With vdW-DF2, we obtain for VMo2S5Se (space group P3m1, trigonal) (on the lattice of WMo2S5Se) a net magnetic moment of 0.10 μB/atom.

With DD-r2SCANH, we obtain for Cs2PoBrCl5 (space group I4mm, tetragonal) (+3% biaxial strain in the (100) plane, other dimensions held) a calculated band gap of 5.39 eV.